{"compound": "Na₃CdH₅", "space_group": "I4/mcm", "method": "MACE-MPA-0 (machine-learned potential)", "G_H [GPa]": 9.77, "Young's modulus E in the Hill approximation [GPa]": 25.43, "C11 [GPa]": 34.06, "C12 [GPa]": 10.52, "C13 [GPa]": 16.55, "C33 [GPa]": 39.45}
{"compound": "Zn₇Se₄S₂Te", "space_group": "Cm", "method": "Stillinger-Weber (force field)", "G_H [GPa]": 33.14, "Young's modulus E in the Hill approximation [GPa]": 87.13, "highest Gamma-point phonon wavenumber of the calculated cell [cm-1]": 433.4, "formation energy referenced to the Imm2 phases of Zn₇Se₆Te and Zn₇S₆Te [meV per atom]": 2.966, "Hill-averaged Poisson ratio": 0.315, "longitudinal sound speed in the polycrystalline material [km/s]": 4.945}
{"compound": "HfRuIrAl", "space_group": "F-43m", "method": "DFT-r2SCAN", "G_H [GPa]": 131.8, "Young's modulus E in the Hill approximation [GPa]": 333.0, "C11 [GPa]": 419.8, "C12 [GPa]": 141.5, "C44 [GPa]": 127.2}
{"compound": "Pb₃Si₅", "space_group": "Pmm2", "method": "PET-MAD-S 1.6 (machine-learned potential)", "G_H [GPa]": 24.65, "Young's modulus E in the Hill approximation [GPa]": 64.64, "highest Gamma-point phonon wavenumber of the calculated cell [cm-1]": 451.5, "Hill-averaged Poisson ratio": 0.311, "longitudinal sound speed in the polycrystalline material [km/s]": 3.921, "shear sound speed (polycrystalline) [km/s]": 2.053}
{"compound": "Ca2OsO6", "space_group": "P-3", "method": "SevenNet-l3i5+D3(BJ) (machine-learned potential)", "G_H [GPa]": 23.94, "Young's modulus E in the Hill approximation [GPa]": 64.85, "C11 [GPa]": 149.5, "C12 [GPa]": 66.14, "C13 [GPa]": 38.95, "C33 [GPa]": 102.5}
{"compound": "PbGeSi₄", "space_group": "Imm2", "method": "DFT-PBEsol", "G_H [GPa]": 42.18, "Young's modulus E in the Hill approximation [GPa]": 105.7, "Hill-averaged Poisson ratio": 0.253, "longitudinal sound speed in the polycrystalline material [km/s]": 5.218, "shear sound speed (polycrystalline) [km/s]": 3.002, "Debye characteristic temperature from elastic data [K]": 348.1}
{"compound": "TiNbCAs", "space_group": "P6₃mc", "method": "PET-MAD-S 1.6 (machine-learned potential)", "G_H [GPa]": 117.6, "Young's modulus E in the Hill approximation [GPa]": 287.9, "C11 [GPa]": 300.6, "C12 [GPa]": 96.32, "C13 [GPa]": 116.3, "C33 [GPa]": 311.1}
{"compound": "V2GeO", "space_group": "R3m", "method": "MACE-MPA-0 (machine-learned potential)", "remark": "doubtful: it relaxed to a cell whose proportions differ from the given one's by over 8%", "G_H [GPa]": 46.60, "Young's modulus E in the Hill approximation [GPa]": 125.1, "C11 [GPa]": 217.6, "C12 [GPa]": 130.2, "C13 [GPa]": 77.95, "C33 [GPa]": 196.1}
{"compound": "MgTi2C", "space_group": "P63/mmc", "method": "MACE-MPA-0 (machine-learned potential)", "G_H [GPa]": 50.48, "Young's modulus E in the Hill approximation [GPa]": 132.5, "C11 [GPa]": 207.7, "C12 [GPa]": 107.0, "C13 [GPa]": 65.93, "C33 [GPa]": 178.5}
{"compound": "LiBeAs", "space_group": "P6₃mc", "method": "PET-MAD-S 1.6 (machine-learned potential)", "G_H [GPa]": 64.37, "Young's modulus E in the Hill approximation [GPa]": 146.8, "C11 [GPa]": 163.3, "C12 [GPa]": 37.39, "C13 [GPa]": 19.31, "C33 [GPa]": 138.2}
{"compound": "Ca₂IrPt₃", "space_group": "R3̄m", "method": "PET-OMat-S (machine-learned potential)", "G_H [GPa]": 67.56, "Young's modulus E in the Hill approximation [GPa]": 174.2, "C11 [GPa]": 233.8, "C12 [GPa]": 92.05, "C13 [GPa]": 83.83, "C33 [GPa]": 253.1}
{"compound": "ordered PbS₀.₆Te₀.₄", "space_group": "C2/m", "method": "SevenNet-l3i5 (machine-learned potential)", "G_H [GPa]": 21.33, "Young's modulus E in the Hill approximation [GPa]": 54.88, "Hill-averaged Poisson ratio": 0.286, "longitudinal sound speed in the polycrystalline material [km/s]": 3.057, "shear sound speed (polycrystalline) [km/s]": 1.673, "Debye characteristic temperature from elastic data [K]": 178.3}
{"compound": "Mg2Be3STe4", "space_group": "R3m", "method": "PET-OMat-S (machine-learned potential)", "G_H [GPa]": 13.16, "Young's modulus E in the Hill approximation [GPa]": 36.01, "C11 [GPa]": 56.41, "C12 [GPa]": 43.48, "C13 [GPa]": 26.35, "C33 [GPa]": 109.7}
{"compound": "Sc2ZrTiAu8", "space_group": "I4/mmm", "method": "PET-OMat-S (machine-learned potential)", "G_H [GPa]": 48.91, "Young's modulus E in the Hill approximation [GPa]": 130.5, "C11 [GPa]": 229.0, "C12 [GPa]": 55.28, "C13 [GPa]": 93.35, "C33 [GPa]": 250.1}
{"compound": "AgCuIn₂S₄", "space_group": "I4̄2m", "method": "SevenNet-l3i5 (machine-learned potential)", "G_H [GPa]": 18.34, "Young's modulus E in the Hill approximation [GPa]": 49.81, "C11 [GPa]": 74.47, "C12 [GPa]": 53.33, "C13 [GPa]": 49.73, "C33 [GPa]": 71.50}
{"compound": "ReAlGe", "space_group": "P4/nmm", "method": "PET-OMAD-S (machine-learned potential)", "G_H [GPa]": 135.1, "Young's modulus E in the Hill approximation [GPa]": 327.7, "C11 [GPa]": 334.9, "C12 [GPa]": 124.2, "C13 [GPa]": 106.8, "C33 [GPa]": 363.8}